Calculated properties

1. pristine NiSi(010) in the Pnma setting with b as the smallest lattice parameter, Cl atom (bonded to Ge) of intact adsorbed GeCl4, surface coverage 0.89 nm⁻²: RPBE ΔSCF on r2SCAN+rVV10 geometries (remark: not checked against measurements; the thin slab distorts; the surface is metastable, as it has a lower form; partly dissociated, with a bond stretched by over 18%; at best metastable, as a reacted form is lower; a charge-transfer final state, so the main line may lie higher) Cl 2p3/2 BE shift (after adding the work function of the surface without adsorbates, reference: Cl attached to Ge in GeCl4 vapor) -3.22 eV
2. β-Ga2O3 (space group C2/m), Cl on O's site next to Fe on Ga's site, charge +1, spin 5/2, on the O site with 3 Ga at a mean 1.91 Å and the Ga site with 6 O at a mean 2.00 Å, about C1 symmetry, nucleus: Cl with 2 Ga at 2.27 to 2.40 Å and 1 Fe at 2.40 Å, part of the defect, 2.4 Å from the atom with the most spin: DD-PBE0 on HSE06 geometries (remark: the isotropic part lacks core polarization) isotropic hyperfine parameter A_iso of chlorine-35 7.37 MHz, anisotropic HFCC b for ³⁵Cl (A∥ = a_iso + 2b) 2.47 MHz
3. the reaction MoCl4* → MoCl3* + Cl* on Mo(321) precovered with 7.2 Cl per nm², 1.11 nm² cell: r2SCAN+rVV10//rev-vdW-DF2 (remark: the same calculation in rev-vdW-DF2 missed its lab check on clean surfaces' barriers; the saddle has no imaginary mode on a rigid slab; the layer rearranges into a higher form than its reference, and a lower one may exist; the saddle is mainly another motion than the bond's breaking) E_TS relative to the gas-phase reactant -3.42 eV, change in transition-state energy from the clean surface, with both energies relative to the gas 2.73 eV
4. OH-terminated α-cristobalite SiO2(101) with 4.9 OH nm⁻² as single silanols, reaction O-H* + O-Mg(C5H5)* → (O)2Mg* + CpH (later ligand exchange; following O-H* + MgCp2 → O-Mg(C5H5)* + CpH; the grafted Mg is bonded to one O and one OH of the surface), 1.63 nm² supercell: r2SCAN+rVV10 (remark: may be largely strain) ZPE change from reactants to separated products -0.04 eV